Calculated properties

SrNi2Si2N (space group I4/mmm, no. 139), La_Sr, sublattice concentration 1/5 | r2SCAN+SOC | density of states within about 0.4 eV of the Fermi level: 0.356 states/eV per atom
In3Ga2Sb5 (space group F222, no. 22), Ge_Sb (site 3 of 3), sublattice concentration 1/15 | DFT (LDA) (remark: doubtful: it includes the strain energy of another functional's geometry) | substitution energy: 0.68 eV
Au3Bi5Sb (space group P31m, no. 157), (10-10) surface plane, 5.9 Å thick layer | hybrid DFT (HSE06) (remark: doubtful) | work function: 4.07 eV
Mg4Ta3TiN8 (space group R-3m, no. 166), Vac_Mg^{0} (site 1 of 2), 32-site supercell | DFT (r2SCAN) | mean outward shift of the defect site's first shell of neighbours: 0.101 Å | largest shift of a host atom: 0.108 Å
FeCoTe4 (space group P2/m, no. 10) | rVV10 | bulk modulus: 45 GPa
Zr2Pd2Ag2InAl (space group P-4m2), Pb substituting for In, 1 in 4 | HSE12s | density of states within about 0.4 eV of the Fermi level: 0.302 states/eV per atom
Mg2Ni3As (space group R-3m, no. 166), As_Ni^{0}, 24-site supercell | DFT-PBEsol | density of states within about 0.4 eV of the Fermi level: 0.464 states/eV per atom
Ba3NiSb2O9 (space group P-3m1) | DFT-PBEsol | density of states within about 0.4 eV of the Fermi level: 0.271 states/eV per atom | spin polarisation near the Fermi level: -69.00 % | largest spin moment on one atom: 1.572 μB